DFT results

r2SCAN+rVV10 run on Al-doped, O-deficient anatase TiO₂ (4 Al_Ti + 2 V_O in 16 f.u.), energetically most favorable arrangement found, stress-free cell (P1̄) (remark: not checked against measurements; a lower form of the anatase cell exists) finished: shortest cell length = 3.520 Å, second-longest lattice constant = 3.806 Å, longest lattice parameter = 9.989 Å, V per formula unit = 33.15 Å³, maximum atomic offset with respect to the ideal structure = 1.17 Å
r2SCAN+rVV10 run on isolated Cu adatom on Ag(111) (remark: this method missed its lab check on metal adatoms) finished: E_ads (vs. isolated atom, negative = bound) = -2.754 eV
r2SCAN+rVV10 run on β-Si3N4(0001) with 6.0 OH and 6.0 NH per nm², reaction C3H9OSi* + H* → C3H10OSi at a full inhibitor layer of (dimethylamino)trimethylsilane (bound by SiMe3(NMe2) + H* → SiC3H9* + C2H7N; 2.0 per nm²), 1.50 nm² cell (remark: this method missed its lab check on layers' densities and losses; the product isn't quite the equation's; the slab has a lower form) finished: ΔEr (gaseous product desorbed) = 4.35 eV
HSE06-D3(BJ)//r2SCAN+rVV10 run on silicon (110) passivated with hydrogen except at the sites involved, reaction Si3H8(g) → Si3H7* + H* (dissociative adsorption) at two bonded surface atoms (bare Si and bare Si), 1.25 nm² surface cell (remark: r2SCAN+rVV10 missed its lab check on barriers) finished: activation energy Ea measured from the adsorbed state = 0.43 eV, ETS relative to the separated reactants = -0.41 eV, activation barrier for the reverse reaction = 2.27 eV, overall energy barrier (largest rise from any state to a subsequent one) = 0.43 eV
transition-state theory on r2SCAN+rVV10 run on amorphous HfO2 with 6.7 OH per nm², reaction C6H11O* + H2O → C6H12O + OH* at a full inhibitor layer of 3-hexyne (bound by hexyne + H* → C6H11*; 2.5 per nm²), 1.19 nm² cell, gas at 10 Pa (remark: this method missed its lab check on layers' densities and losses; one patch of a glass that a learned potential made) finished: base-10 logarithm of the per-site net rate in s⁻¹ at 150 °C, assuming no competing reactions = 0.7, base-10 logarithm of the per-site net rate in s⁻¹ at 250 °C, assuming no competing reactions = 1.7, base-10 logarithm of the per-site net rate in s⁻¹ at 350 °C, assuming no competing reactions = 1.9, base-10 logarithm of the per-site net rate in s⁻¹ at 450 °C, assuming no competing reactions = 1.9
rev-vdW-DF2 run on Ti(NH₂)(HI)I₂ on N/Ti-terminated TiN(100) (remark: a bond is so stretched that an adsorbate may be little more than its pieces; some starts fell apart, so it may be short-lived) finished: net Bader charge of the adsorbate = -0.29 e, work function change upon adsorption at one adsorbate per 1.07 nm² = 0.39 eV, highest adsorbate normal-mode frequency (harmonic approximation) = 3428 cm-1
CCSD(T)//ωB97X-D3(BJ) run on the gas-phase dissociation GeF3I → GeF2I + F (remark: not checked against measurements) finished: bond cleavage energy at 0 K = 5.23 eV
r2SCAN+rVV10 run on a free-standing (111) film of 5 cation layers cut from polar orthorhombic (Pca21) ZrO2, polar axis c, at +3% biaxial strain, with 1 × (OH⁻ added on the positive face and H⁺ added on the negative face) per 49 Å² cell (remark: not checked against measurements) finished: effective co-ordination number of cation layer 1, counting inwards from the face with positive bound polarisation charge = 5.7, effective co-ordination number of cation layer 2, counting inwards from the face with positive bound polarisation charge = 6.5, effective co-ordination number of cation layer 3, counting inwards from the face with positive bound polarisation charge = 6.5, effective co-ordination number of cation layer 4, counting inwards from the face with positive bound polarisation charge = 6.5, effective co-ordination number of cation layer 5, counting inwards from the face with positive bound polarisation charge = 5.5
HSE06 run on zinc-blende SiGe [F-43m], Cu on Si's site, an ordered alloy, charge 0, spin 1/2, about Cs symmetry, nucleus: Si with 4 Ge at 2.40 to 2.41 Å, 2.4 Å from the atom with the most spin (remark: not the lowest state that a search found; not HSE06's ground state; probably depends on the cell's size; a mean over unlike nuclei or directions; sensitive to the k-mesh; the isotropic part lacks core polarization) finished: ²⁹Si principal hyperfine coupling constant (smallest in magnitude) = -4.30 MHz, middle principal silicon-29 HFC value by magnitude = -5.50 MHz, ²⁹Si A-tensor eigenvalue of greatest magnitude = -18.0 MHz
r2SCAN run on ZnInGaO₄ [R3m, No. 160], substitutional Ge on the Ga site (GeGa), ordered host, defect in charge state +1 finished: Ge displacement from the ideal lattice site = 0.01 Å
r2SCAN on r2SCAN+rVV10 geometries run on amorphous silicon oxyfluoride (SiOF) whose F atomic fraction is 7% (represented by Si₃₆F₈O₆₈), one Kr atom, at the migration bottleneck of one glass model, inside a ring with 8 Si and 8 O members, centred 2.41 Å from the nearest atom before gas insertion, tightest contact 2.83 Å from guest Kr to host O (remark: not checked against measurements; the glass is a bond-switching model) finished: gas permeation barrier, taken as the maximum insertion energy along the easiest path through the glass with respect to the free gas = 0.99 eV, overall diffusion barrier along the optimal minimum-energy path (MEP) through the glass, referenced to the lowest-energy site = 1.08 eV
ωB97M-V/SMD//B3LYP-D4 run on the aqueous cleavage of the B-O bond of B(OH)2-OSi(OH)3 (a cluster model of borosilicate glass) by H3PO4, 3 further explicit waters, etchant at 1 mol/L, associative path (remark: this method missed its lab check) finished: ΔEel(separated reactants → reactant complex) = -57.1 kJ/mol, ΔE_elec of TS1 (B-O formation) vs. separated reactants = -34.1 kJ/mol, electronic energy of INT (adduct) relative to infinitely separated reactants = -38.4 kJ/mol, electronic energy of TS2 (B-O bond cleavage and H transfer) relative to the separated reactants = -12.1 kJ/mol, Eel(product complex) − Eel(separated reactants) = -46.0 kJ/mol
optB86b-vdW run on monolayer HfS2 on a polar monolayer of CuInP2S6, √3×√3 on 1×1 cells, rotated by 30°, the polar layer strained to fit, the polar layer's dipole towards HfS2, which lies on its side with the Cu (remark: not checked against measurements) finished: Eb = 21.98 meV/Å^2, vdW gap d_vdW (atomic plane to atomic plane) = 3.020 Å, out-of-plane electrostatic potential difference Δφ, vacuum above minus below = 0.444 V
HSE06 run on 2H-WS₂, substitutional Al on the W site (AlW) finished: nearest-neighbor Al-S distance (charge state 0) = 2.39 Å, Al off-site displacement, q = 0 = 0.04 Å, nearest-neighbor Al-S distance (charge state -1) = 2.38 Å, Al off-site displacement, q = -1 = 0.02 Å, nearest-neighbor Al-S distance (charge state -2) = 2.37 Å, Al off-site displacement, q = -2 = 0.03 Å
PBE0-D3(BJ)//ωB97X-D3(BJ) run on gas-phase dissociative ionization e⁻ + MgMe → Mg⁺ + CH3 + 2 e⁻ (remark: not checked against measurements) finished: thermodynamic threshold energy at 0 K = 8.69 eV
PBEsol run on interstitial H at the coincidence interface of NiAl(110) with bcc Ta(110), one solute atom per 0.70 nm², matched at 2:3 surface cells, rotated by 0°, Ta strained by 0.1% and 0.1% (remark: the same calculation in r2SCAN missed its lab check; an idealized interface, with no sites tried inside the Ta; the conductor would break within itself first) finished: change in ideal work of separation per segregant atom, Rice-Wang thermodynamic model, segregant on the Ta fracture surface (negative if embrittling) = -0.67 eV